| formula | space group | case | functional | remark | result |
|---|---|---|---|---|---|
| cubic Al2Pt | Fm-3m | Ir atom occupying a Pt lattice site, chemical potentials bounded by the elemental phases or spontaneous vacancy formation, competing compounds not considered | PBEsol on r2SCAN geometries | not checked against measurements | solution energy of Ir under Pt-rich conditions, relative to bulk Ir 0.64 eV; solution energy of Ir under Al-rich conditions, relative to bulk Ir -1.95 eV |
| individual Hf atom on the (100) surface of Pd | - | - | r2SCAN+rVV10 | this method missed its lab check on barriers; the slab's magnetism may be an artefact | hopping diffusion barrier E_hop along the lowest-barrier direction 1.430 eV; E_exch, barrier for swapping with a top-layer atom 0.518 eV |
| layered hexagonal (held flat) AlN with Li on 12.5% of the cation sites and Hf on 25% of the cation sites | - | stress-free, one quasi-random Al30Hf12Li6N48 cell | r2SCAN+rVV10 | - | effective coordination number of aluminum 4.4; mean bond length at Al sites 1.963 angstrom; effective coordination number of lithium 4.7; mean bond length at Li sites 2.135 angstrom; effective coordination number of hafnium 4.8; mean bond length at Hf sites 2.081 angstrom |
| reaction Ti(N(CH3)2)2Cl2* + H* → Ti(N(CH3)2)Cl2* + HN(CH3)2* on Al-terminated γ-TiAl(110) precovered with 6.6 H per nm² | - | surface cell area 1.37 nm² | harmonic transition-state theory on r2SCAN+rVV10//rev-vdW-DF2 | the same calculation in rev-vdW-DF2 missed its lab check on clean surfaces' barriers; the energy of spin polarization is rev-vdW-DF2's; the layer rearranges into a lower form than its reference; the layer has a lower arrangement that the search missed; the barrier may be too low, as DFT didn't follow the whole path; DFT didn't follow the whole path; the slab's lower magnetic state isn't used; may be too fast, as any rise to the separated fragments isn't counted | log₁₀(k_1/s⁻¹), forward step, per site with θ = 1 for each adsorbed reactant, T = 200 °C -7.3; log₁₀(k_1/s⁻¹), forward step, per site with θ = 1 for each adsorbed reactant, T = 300 °C -3.6; log₁₀(k_1/s⁻¹), forward step, per site with θ = 1 for each adsorbed reactant, T = 400 °C -1.0 |
| InP | F-43m | ordered alloy with Si substituting for 1 of 8 In atoms, In7SiP8 (F-43m), uncharged cell, stretched in the [111] direction with all other strains free to relax | HSE06 on r2SCAN geometries | not checked against measurements; earlier instabilities weren't tested | ideal strength in tension, estimated at the strain where the r2SCAN stress peaks 11.5 GPa |
| a-SiO_x with x = 1.75 (simulation cell: Si40O70) | - | reaction Si-Si + HBr → Si-Br + H-Si of one molecule with one Si-Si bond, one 2.3 Å bond taken for a low-energy product, attacked Si (3 O and 1 Si neighbours) and leaving Si (3 O and 1 Si neighbours at 110°, 110° and 111° to the bond) | rev-vdW-DF2 on r2SCAN+rVV10 geometries | the same calculation in r2SCAN+rVV10 missed its lab check on reaction energies; the glass is a bond-switching model | reaction energy ΔE referenced to the isolated molecule and the bare glass, negative if favorable -0.52 eV |
| Ag at the Σ5 symmetric tilt grain boundary on the (310) plane with [001] tilt axis in fcc Ir | - | replacing Ir at the most compressed boundary site, coverage of one solute atom per 0.94 nm² | r2SCAN | this method missed its lab check | impurity segregation energy with respect to the substitutional position in bulk Ir (negative = attractive) 0.14 eV |
| alpha-Al2O3 | R-3c | Zn atom occupying an Al lattice site complexed with an Y atom occupying an Al lattice site, charge 0, spin 1/2, about C1 symmetry, nucleus: Al with 6 O at 1.85 to 1.96 Å, 1.92 Å from the atom with the most spin | r2SCAN on HSE06 geometries | - | ²⁷Al quadrupolar coupling constant 3.00 MHz; spin-up minus spin-down electron count in the atom's Voronoi cell -0.004 electrons |